First-principles data

Te-doped polar orthorhombic HfO2 (Pca2₁) with Te on 3.12% of cation sites, stress-free, one quasi-random Hf31TeO64 cell, uniform polarization reversal with the polar and spacer layers swapping roles / DFT-PBEsol (remark: not checked against measurements) / polarisation switching barrier: 86.6 meV per formula unit / reaction energy of polarization switching, E_final − E_initial, without dopant rearrangement: 0.0 meV per formula unit / ferroelectric polarization Ps along c, half of the total reversal 2P_s: 52.3 μC/cm²
noncentrosymmetric orthorhombic Pca2₁ polymorph of ZrO2, (001) film at 0% biaxial strain, uniform polarization reversal with oxygen crossing the cation planes, through Pbcm / HSE06 on r2SCAN+rVV10 geometries (remark: not checked against measurements) / polarisation switching barrier: 166.8 meV per formula unit
silicon-doped wurtzite AlN (12.5% of the cation sites) with 4.17% compensating cation vacancies, stress-free, one quasi-random Al40Si6N48 cell, lowest unconstrained path found for polarization reversal in 48 formula units / HSE06 on r2SCAN+rVV10 geometries (remark: not checked against measurements) / polarisation switching barrier: 80.2 meV per formula unit
polar orthorhombic (Pca21) HfO2 with Al on 6.25% of the cation sites and compensating vacancies on 1.56% of the O sites, (111) film at +1% biaxial strain, one quasi-random Hf30Al2O63 cell, uniform polarization reversal through the tetragonal structure / HSE06 on r2SCAN+rVV10 geometries (remark: not checked against measurements; the tetragonal structure is distorted) / polarisation switching barrier: 55.0 meV per formula unit
wurtzite GaN with Ca on 16.7% of the cation sites and Hf on 16.7% of the cation sites, stress-free, one quasi-random Ga32Ca8Hf8N48 cell, uniform polarization reversal through the layered hexagonal structure / DFT (LDA) (remark: not checked against measurements) / polarisation switching barrier: 218.4 meV per formula unit / reaction energy of polarization switching, E_final − E_initial, without dopant rearrangement: -3.0 meV per formula unit / ferroelectric polarization Ps along c, half of the total reversal 2P_s: 116.4 μC/cm²
(Zn, Nb)-codoped w-GaN with Zn on 4.17% and Nb on 2.08% of cation sites, stress-free, one quasi-random Ga45Zn2NbN48 cell, uniform polarization reversal through the layered hexagonal structure / r2SCAN+rVV10 (remark: not checked against measurements) / polarisation switching barrier: 442.1 meV per formula unit / reaction energy of polarization switching, E_final − E_initial, without dopant rearrangement: 0.7 meV per formula unit / ferroelectric polarization Ps along c, half of the total reversal 2P_s: 133.1 μC/cm²
Ga-substituted wurtzite Al0.83Sc0.17N (16.7% cation-site substitution), stress-free, one quasi-random Al32Sc8Ga8N48 cell, uniform polarization reversal through the layered hexagonal structure / r2SCAN+rVV10 (remark: not checked against measurements) / polarisation switching barrier: 204.0 meV per formula unit / reaction energy of polarization switching, E_final − E_initial, without dopant rearrangement: 2.3 meV per formula unit
Pca2₁ Hf0.5Zr0.5O2 with In on 12.5% and Ta on 12.5% of the cation sites, stress-free, one quasi-random Hf12Zr12In4Ta4O64 cell, lowest unconstrained path found for polarization reversal in 32 formula units / DFT-r2SCAN (remark: not checked against measurements) / polarisation switching barrier: 45.6 meV per formula unit
Pca2₁ ZrO2 with Ca on 3.12% and Mo on 3.12% of the cation sites, stress-free, one quasi-random Zr30CaMoO64 cell, uniform polarization reversal with the polar and spacer layers swapping roles / DFT (LDA) (remark: not checked against measurements) / polarisation switching barrier: 29.7 meV per formula unit / reaction energy of polarization switching, E_final − E_initial, without dopant rearrangement: 0.0 meV per formula unit / ferroelectric polarization Ps along c, half of the total reversal 2P_s: 55.9 μC/cm²
polar orthorhombic (Pca21) ZrO2 with Sc on 6.25% of the cation sites and compensating vacancies on 1.56% of the O sites, (111) film at -2% biaxial strain, one quasi-random Zr30Sc2O63 cell, uniform polarization reversal through the tetragonal structure / DFT-PBEsol (remark: not checked against measurements; probably an upper bound) / polarisation switching barrier: 22.9 meV per formula unit
Pca2₁ Hf0.5Zr0.5O2 with 6.25% Sc on cation sites, compensated by vacancies on 1.56% of O sites, stress-free, one quasi-random Hf15Zr15Sc2O63 cell, lowest unconstrained path found for polarization reversal in 32 formula units / r2SCAN+rVV10 (remark: not checked against measurements; its saddle is one of uniform reversal) / polarisation switching barrier: 44.2 meV per formula unit
polar orthorhombic (Pca21) HfO2 with Dy on 6.25% of the cation sites and compensating vacancies on 1.56% of the O sites, stress-free, one quasi-random Hf30Dy2O63 cell, uniform polarization reversal with oxygen crossing the cation planes, through Pbcm / DFT-r2SCAN (remark: not checked against measurements) / polarisation switching barrier: 174.3 meV per formula unit / reaction energy of polarization switching, E_final − E_initial, without dopant rearrangement: 3.4 meV per formula unit / ferroelectric polarization Ps along c, half of the total reversal 2P_s: 68.3 μC/cm²
(Li, Zr)-codoped w-GaN with Li on 2.08% and Zr on 4.17% of cation sites, stress-free, one quasi-random Ga45Zr2LiN48 cell, uniform polarization reversal through the layered hexagonal structure / DFT-r2SCAN (remark: not checked against measurements) / polarisation switching barrier: 417.4 meV per formula unit / reaction energy of polarization switching, E_final − E_initial, without dopant rearrangement: -1.2 meV per formula unit / ferroelectric polarization Ps along c, half of the total reversal 2P_s: 130.8 μC/cm²
Pca2₁ HfO2 with 3.12% Ca on cation sites, compensated by vacancies on 1.56% of O sites, (111) film at -3% biaxial strain, one quasi-random Hf31CaO63 cell, uniform polarization reversal through the tetragonal structure / DFT (LDA) (remark: not checked against measurements; the tetragonal structure is no minimum here, so the path may pass by others) / polarisation switching barrier: 44.2 meV per formula unit / reaction energy of polarization switching, E_final − E_initial, without dopant rearrangement: 26.1 meV per formula unit / ferroelectric polarization Ps along c, half of the total reversal 2P_s: 56.3 μC/cm²
Ge-doped polar orthorhombic ZrO2 (Pca2₁) with Ge on 6.25% of cation sites, (001) film at -3% biaxial strain, one quasi-random Zr30Ge2O64 cell, uniform polarization reversal with oxygen crossing the cation planes, through Pbcm / DFT-PBEsol (remark: not checked against measurements) / polarisation switching barrier: 98.5 meV per formula unit / reaction energy of polarization switching, E_final − E_initial, without dopant rearrangement: 0.4 meV per formula unit / ferroelectric polarization Ps along c, half of the total reversal 2P_s: 72.1 μC/cm²
wurtzite Al0.75Sc0.25N with Y on 2.08% of the cation sites, stress-free, one quasi-random Al35Sc12YN48 cell, uniform polarization reversal through the layered hexagonal structure / DFT (LDA) (remark: not checked against measurements) / polarisation switching barrier: 84.3 meV per formula unit / reaction energy of polarization switching, E_final − E_initial, without dopant rearrangement: 7.9 meV per formula unit